First-principles data

LDA run on ScNiP (Pnma, #62) finished: E_f = -1.35 eV/atom
r2SCAN run on InAl₄Sb₅ (Cm, #8) finished: E_f = -0.25 eV/atom
PBEsol run on CdHgS2 (P-4m2) finished: E_f = -0.43 eV/atom
PBE run on YMo₂Co₁₀ (Immm, #71) finished: E_f = -0.03 eV/atom
PET-OMAD-S (machine-learned potential) run on TiTa₄Ru₅ (P4/mmm, #123) finished: E_f = -0.40 eV/atom
MACE-MPA-0 (machine-learned potential) run on Zn₄As₂S (P4/mmm, #123) finished: E_f = 0.00 eV/atom
MACE-MPA-0 (machine-learned potential) run on SrMnPb₂ (I4/mmm, #139) (remark: not the ground state) finished: E_f = -0.02 eV/atom
SevenNet-0+D3(BJ) (machine-learned potential) run on Pb₂ZrTiO₆ (P4/mmm, #123) finished: E_f = -2.41 eV/atom